Crystal	Symmetry	Case	Functional	Remark	Result	expt.
ScPS4	P21/c, No. 14	-	r²SCAN+rVV10	-	bulk modulus 17 GPa	-
YCo	I41/amd, No. 141	double counting: fixed, kelvin: 600	r²SCAN+DMFT at 600 K with a fixed double counting	-	magnetic ions' share of the states at the poorer edge of the gap by DMFT, taken as 0 if there is no gap or a wide band sets it 0.00 %	-
BaCr2Te4	Pnma, No. 62	-	r²SCAN+rVV10	-	density 6.11 g/cm³; energy above competing phases 25 meV/atom; cohesive energy 3.72 eV/atom; states at Fermi level 0.05 per eV per atom	-
Ti3MnZn2C	Fd-3m, No. 227	-	DFT (r2SCAN)	-	formation energy -0.5 eV/atom	-
PtAu2CrO6	P21/c, No. 14	-	r²SCAN+U	-	formation energy -0.9 eV/atom	-
W3Be4B4	Immm, No. 71	-	DFT (r2SCAN)	-	bulk modulus 246 GPa	-
Gd2Ni2O5	P21/c	-	r²SCAN+U	-	formation energy -2.6 eV/atom	-
CaCuNiTe3	P21/m, No. 11	-	DFT (r2SCAN)	the magnetic order is undecided	net magnetic moment 0.0 μB/atom	-
LiBaRuF6	P21/c, No. 14	-	DFT (r2SCAN)	-	calculated band gap 0.9 eV	-
CaNb4Pd2	P4/mmm, No. 123	-	DFT (r2SCAN)	-	density 8.03 g/cm³; energy above competing phases 76 meV/atom; cohesive energy 5.38 eV/atom; states at Fermi level 0.82 per eV per atom	-
K5Ag6TbCu2F32	C2, No. 5	(110) facet	DFT (r2SCAN)	may be polar	surface energy 0.3 J/m2	-
W2S5	P3, No. 143	-	r²SCAN+rVV10	-	net magnetic moment 0.0 μB/atom	-
SrY3HfN5	P21/m, No. 11	-	r²SCAN+rVV10	-	volume 14 Å³/atom	-
MgSb2S4	C2/m	(001) surface	r²SCAN+rVV10	-	ionization energy 5.6 eV	-
BiSbS3	Pnma, No. 62	-	AMSET (on r²SCAN's bands)	-	mobility of electrons in the cell 47.5 cm²/(V s); mobility of holes in the cell 6.6 cm²/(V s)	-
Ca3SnO4	P21/c	-	DFT (r2SCAN)	-	formation energy -2.7 eV/atom	-
WOI2	C2/m, No. 12	-	r²SCAN+rVV10	-	volume 28 Å³/atom	-
CoGaSn2Sb3	P1, No. 1	-	r²SCAN+rVV10	-	density 6.51 g/cm³; energy above competing phases 70 meV/atom; cohesive energy 3.39 eV/atom; states at Fermi level 0.14 per eV per atom	-
RuTa2O7	P21/c, No. 14	-	r²SCAN+rVV10	-	volume 11 Å³/atom	-
Sc2V3Sb4	P63/mmc, No. 194	-	r²SCAN+rVV10	-	density 6.26 g/cm³; energy above competing phases 167 meV/atom; cohesive energy 4.32 eV/atom; states at Fermi level 0.25 per eV per atom	-
Ba3BiSnO4	P1, No. 1	-	DFT (r2SCAN)	-	net magnetic moment 0.0 μB/atom	-
Ca3As2	Pnma, No. 62	-	DFT (r2SCAN)	-	density 3.30 g/cm³; cohesive energy 3.75 eV/atom	Ca3As2 (phase not stated): density 3.031 g/cm³ (298 K)
Co3RhSi2	P-3m1	-	DFT (r2SCAN)	-	density 8.15 g/cm³; energy above competing phases 59 meV/atom; cohesive energy 5.22 eV/atom; states at Fermi level 0.29 per eV per atom	-
Ag3CuF6	P21/c	-	DFT (r2SCAN)	-	formation energy -1.4 eV/atom	-